{"formula": "H13LiMg4Ru2", "sg": "P6_3/mmc, No. 194", "case": "(10-11) surface plane, top layer MgH, then MgH3", "xc": "r2SCAN", "outward relaxation of surface H atoms relative to the slab center [angstrom]": 0.43, "outward relaxation of surface Mg atoms relative to the slab center [angstrom]": -0.31}
{"formula": "pyrite-type FeSe2", "case": "bromine replacing selenium (BrSe), in the growth environment that most promotes this defect", "xc": "r²SCAN with HSE06 band edges", "energy of formation for net charge +1 with the electron chemical potential at the VBM [eV]": 0.72, "energy of formation for net charge 0 with the electron chemical potential at the VBM [eV]": 2.20, "energy of formation for net charge -1 with the electron chemical potential at the VBM [eV]": 4.38}
{"formula": "InxGa1−xSe (x = 0.5)", "sg": "P6_3/mmc, No. 194", "case": "disordered solid solution", "xc": "r²SCAN+rVV10", "energy of mixing [meV atom⁻¹]": 13.9, "regular-solution interaction parameter [eV per shared site]": 0.111, "theoretical density [g/cm^3]": 5.25, "deviation from Vegard's law, (V − V_Vegard)/V_Vegard [%]": 0.3}
{"formula": "brannerite-type MgV2O6", "sg": "C2/m", "case": "(010) surface, ending in MgV2O6 over MgV2O6, from the bulk band edges", "xc": "HSE06", "EA [eV]": 4.09}
{"formula": "NaCuZrS3", "sg": "Cmcm", "case": "Cu on Zr's site, in the growth that favours it most", "xc": "r²SCAN with HSE06 band edges", "remark": "further charges may be stable", "ΔH_f (E_F = E_VBM + E_g/2) [eV]": 1.26}
{"formula": "scheelite-type O4ScV", "sg": "I4_1/a, No. 88", "case": "magnesium replacing scandium (Mg_Sc), in the growth environment that most promotes this defect", "xc": "r²SCAN with HSE06 band edges", "ΔH_f (E_F = E_VBM + E_g/2) [eV]": 1.02}
{"formula": "Ag2BeGeSe4", "sg": "I-4, No. 82", "case": "germanium vacancy (VGe), in the growth environment that most promotes this defect", "xc": "r²SCAN with HSE06 band edges", "remark": "further charges may be stable", "ΔH_f (E_F = E_VBM + E_g/2) [eV]": 2.14}
{"formula": "O9Ti3V2", "sg": "C2/c, No. 15", "case": "(11-4) surface plane, top layer 2 O (out of Ti2O9), then Ti2O7 (out of Ti2O9) and Ti2V4", "xc": "r²SCAN+U", "m_loc of the uppermost V sites [Bohr magnetons]": 1.43}